{"compound": "a shorted capacitor of wurtzite GaN (0001) between Pd(111) electrodes", "system": "8 cation planes thick, fcc Pd strained to fit the film, abrupt single-domain model", "method": "spin-polarized r²SCAN+rVV10 on geometries relaxed without spin", "remark": "the same calculation in r2SCAN+rVV10 missed its lab check; includes any change in the interface's bonding", "electron barrier change ΔΦn upon polarization switching (away from the electrode minus toward it) [eV]": 0.22}
{"compound": "ferroelectric o-phase (Pca21) ZrO2 (001) layer between two grounded N-terminated VN (111) contacts", "system": "8 cation planes thick, rock-salt VN strained to fit the film, abrupt single-domain model, polarization counted from cubic fluorite", "method": "PBEsol with a finer k-mesh on r²SCAN+rVV10 geometries", "remark": "the same calculation in r2SCAN+rVV10 missed its lab check; the electrode is strained by up to 5.0%; an electrode reconstructed; includes any change in the interface's bonding", "electron barrier change ΔΦn upon polarization switching (away from the electrode minus toward it) [eV]": -0.46}
{"compound": "FE PbTiO3 (tetragonal, P4mm, (001) orientation) contacted on both sides by TiN(001) electrodes shorted together", "system": "17 cation planes thick, ending in PbO, rock-salt TiN strained to fit the film, abrupt single-domain model", "method": "LDA on r²SCAN+rVV10 geometries", "remark": "the same calculation in r2SCAN+rVV10 missed its lab check; the electrode is strained by up to 8.1%; carriers spilled into the film in r2SCAN+rVV10, so barriers and fields reflect a pinned band edge, not the interface; includes any change in the interface's bonding", "electron barrier change ΔΦn upon polarization switching (away from the electrode minus toward it) [eV]": -0.05}
{"compound": "a shorted capacitor of wurtzite AlN (0001) between B-ended ZrB2(0001) electrodes", "system": "8 cation planes thick, AlB2-type ZrB2 strained to fit the film, abrupt single-domain model", "method": "RPBE on r²SCAN+rVV10 geometries", "remark": "the same calculation in r2SCAN+rVV10 missed its lab check; includes any change in the interface's bonding", "electron barrier change ΔΦn upon polarization switching (away from the electrode minus toward it) [eV]": -1.34}
{"compound": "zero-bias junction of w-AlN(0001) with C-terminated TiC(111) on both sides", "system": "8 cation planes thick, rock-salt TiC strained to fit the film, abrupt single-domain model", "method": "r²SCAN+rVV10", "remark": "this method missed its lab check; includes any change in the interface's bonding", "electron barrier change ΔΦn upon polarization switching (away from the electrode minus toward it) [eV]": -2.71, "electron barrier change ΔΦn upon switching, scaled to the thick-film limit (polarization away from the electrode minus toward it) [eV]": -2.48, "effective screening length λ [Å]": -0.081}
{"compound": "a shorted capacitor of tetragonal (P4mm) BaTiO3 (001) between SrO-ended SrRuO3(001) electrodes", "system": "17 cation planes thick, ending in TiO2, at -0.6% biaxial strain, cubic perovskite SrRuO3 strained to fit the film, abrupt single-domain model", "method": "TASK on r²SCAN+rVV10 geometries", "remark": "the same calculation in r2SCAN+rVV10 missed its lab check; sensitive to spin; includes any change in the interface's bonding", "electron barrier change ΔΦn upon polarization switching (away from the electrode minus toward it) [eV]": 0.99}
{"compound": "short-circuited Fe/BaTiO3/Fe heterostructure (tetragonal P4mm film, all layers (001)-oriented)", "system": "17 cation planes thick, ending in TiO2, bcc Fe strained to fit the film, abrupt single-domain model", "method": "PBEsol on r²SCAN+rVV10 geometries", "remark": "the same calculation in r2SCAN+rVV10 missed its lab check; carriers spilled into the film in r2SCAN+rVV10, so barriers and fields reflect a pinned band edge, not the interface; includes any change in the interface's bonding", "electron barrier change ΔΦn upon polarization switching (away from the electrode minus toward it) [eV]": 0.28}
{"compound": "wurtzite Al0.67Sc0.33N(0001) capacitor with short-circuited Al(001) electrodes", "system": "8 cation planes thick, ordered alloy with zigzag chains of the rarer cation, fcc Al strained to fit the film, abrupt single-domain model", "method": "TASK on r²SCAN+rVV10 geometries", "remark": "the same calculation in r2SCAN+rVV10 missed its lab check; an electrode reconstructed; includes any change in the interface's bonding", "electron barrier change ΔΦn upon polarization switching (away from the electrode minus toward it) [eV]": -0.80}